## PF adsorbate on NiSi₂(111), Si-terminated
optB88-vdW//rev-vdW-DF2 results
remark: the same calculation in rev-vdW-DF2 missed its lab check
formation energy (against HF(g), PH3(g) and H2(g)): -0.60 eV

## biaxially strained H-covered Si(001)-(2×1), ε = +1.5%, reaction H* + H* → H2(g) (recombinative desorption; both atoms leave one Si atom) with both atoms from the first of two neighbouring top atoms that aren't dimerised (SiH-H and SiH-H), surface cell area 2.44 nm²
r²SCAN+rVV10 results
zero-point correction to the activation barrier: -0.06 eV
zero-point correction to the reaction energy (to the separated products): -0.15 eV

## Ir (iridium) in #225, [112̄] shear on (111) at fixed hydrostatic p = 4 GPa, other σ_ij relaxed, σ and ε taken with respect to the unsheared state at p
RPBE results
remark: not checked against measurements; in r2SCAN an instability sets in before the peak
ideal shear strength (first peak of the true stress): 18.6 GPa
engineering shear strain at the peak stress: 15.1 %

## SiO₂ (silicon(IV) oxide) in #152, α-quartz phase, tensile loading in the [101̄0] direction, remaining stresses relaxed to zero
DFT (r2SCAN) results
lowest phonon frequency (over a small supercell's wavevectors without the translations, negative if imaginary, at 42.5% tensile strain): 2.68 THz

## In-Zn-O in the amorphous phase (In:Zn at. ratio 5:1), In atom (neighbours O at 2.12, 2.13, 2.16, 2.23, 2.28 and 2.28 Å; nearest metal In at 2.97 Å), quenched structure 2, no defects
r²SCAN ΔSCF results
remark: not checked against measurements; a learned potential made the glass
core-level In 3d binding-energy shift (relative to its element's mean in the defect-free film): -0.01 eV

## Ta_6 cluster on TiN(111) with O at 100% of the next-layer N sites, minimum-energy configuration found, non-reacted with the surface
RPBE results
remark: the same calculation in r2SCAN+rVV10 missed its lab check; a larger cell may hold a lower, longer shape; rests on an intact structure that is metastable against reacting with the surface; an idealized termination
binding energy per atom against isolated adatoms (positive if bound): 0.17 eV
energy to detach one atom as an isolated adatom: 1.05 eV
energy per atom relative to the bulk metal: 2.02 eV
binding energy per atom against free atoms (positive if bound): 5.45 eV
energy to split into adsorbed clusters of 3 and 3 atoms: 3.24 eV

## hexagonal La2O3 in P-3m1, interstitial Ni
DFT (r2SCAN) results
remark: a lower state may be missing
local moment on the Ni atom (charge +3, in its PAW sphere): 0.65 μB
local moment on the Ni atom (charge +2, in its PAW sphere): 1.51 μB
local moment on the Ni atom (charge +1, in its PAW sphere): 0.83 μB

## Ru(acac)3 adsorbed on Ru(0001) precovered with 5.7 NH per nm², 1.59 nm² cell, acac: acetylacetonate
rev-vdW-DF2 results
shortest bond from adsorbate O to surface Ru: 2.12 Å
shortest bond from adsorbate C to surface Ru: 2.21 Å
longest C-C bond length within the adsorbate: 1.52 Å
longest Ru-O bond length within the adsorbate: 2.06 Å
longest C-O bond length within the adsorbate: 1.41 Å